1. Cu3Ag7(010) surface (space group Amm2), 7.9 Å thick: BEEF-vdW (remark: doubtful: it includes the strain energy of another functional's geometry) surface energy 0.86 J/m²
2. Mo4Ti3HfN4 (space group I4mm): MACE-MPA-0 (machine-learned potential) transverse speed of sound in a polycrystal 3.436 km/s, elastic Debye temperature 498.1 K
3. cooperite (PtS): r²SCANh+SOC calculated widest gap near the Fermi level 1.371 eV, calculated gap between filled and empty levels 1.371 eV [experimental value: optical gap = 0.8 eV (300 K, direct)]
4. Pt4La2GeSi3 (space group P-4m2), Pt_Si (q = 0) (5-fold site), supercell size: 30 atoms: HISS density of states within about 0.4 eV of the Fermi level 0.345 states/eV per atom
5. CrKO2(11-20) surface (space group P63/mmc), 7.6 Å thick: r²SCAN+rVV10 (remark: not the ground state) net moment 0.75 μB per atom
6. TiNb2Pt (space group P42/mmc), neutral Nb-on-Ti antisite, 32-atom cell, from the pure elements: HSE06 (remark: doubtful: it includes the strain energy of another functional's geometry) defect formation energy 0.33 eV
7. Hf2TiN3 (space group P21/m), (100) surface, 16.2 Å film: PBEsol work function 4.00 eV
8. ZrCaAsPO8 (space group Cm): BEEF-vdW (remark: doubtful) hole mass (harmonic mean over directions) 3.359 m_e
9. Sn3Sb2As (space group I4/mmm): r²SCAN volume 27.3 Å³ per atom
10. MgBa, slab cut parallel to the (101) plane, ~12 Å thick: v2-sregTM density of states within about 0.2 eV of the Fermi level 1.077 states/eV per atom
11. InNb3 (space group P4/mmm): r²SCAN bulk modulus 149 GPa
12. Nb3Ti2N5 (space group C2/m): PBEsol bulk modulus 321 GPa
13. HfLa4As5(100) surface (space group I4), 18.8 Å thick: SevenNet-l3i5 (machine-learned potential) surface energy 0.78 J/m²
14. D022 Al3Nb(100) surface, 9.6 Å thick: rev-vdW-DF2 (remark: doubtful: it includes the strain energy of another functional's geometry) surface energy 2.20 J/m²
15. FeWBaP2 (space group I-4m2): LDA (remark: doubtful: it includes the strain energy of another functional's geometry) energy of formation -0.67 eV per atom
16. Al2Ga3As3Sb2(010) surface (space group Cm), 8.3 Å thick: PBEsol surface energy 0.63 J/m²